* Hf1 O6 Pb1 Sr2 (space group Fm-3m), pressure: 3 GPa: mBJ (remark: doubtful) hole effective mass (harmonic mean over directions) 0.700 m₀
* Cu1 O3 Zn2 (space group P6_3mc): PBE (remark: doubtful) average DOS within approximately ±0.4 eV of the Fermi level 0.507 states/eV per atom
* monoclinic InSe (space group C2/m): PBE+D3(BJ) (remark: without LO-TO splitting) highest Γ-point phonon frequency 212 cm^-1 [expt.: InSe (γ (3R), R3m): highest zone-centre phonon = 225 cm⁻¹ (single crystal, A1 nonpolar mode, Raman scattering)]
* Ga2 In1 P3 (space group I-4m2), under uniaxial strain of -1.2% in the [100] direction: r2SCAN theoretical band gap 1.59 eV
* ordered Hf0.25Ti0.75O2 (space group P2/m), +1.2% equibiaxial strain in (001): RPBE theoretical lowest direct bandgap 1.937 eV
* Ge1 Hf1 O8 Zr2 (space group Cm): SevenNet-0 (machine-learned potential) mean atomic volume 14.3 Å³/atom
* Ca2 Hg1 Sb1 (space group Fm-3m), +2% equibiaxial strain in (111): PBE theoretical band gap 0.00 eV
* Sr3GdRhO6 (space group R-3c): PBE+U mean atomic volume 14.8 Å³/atom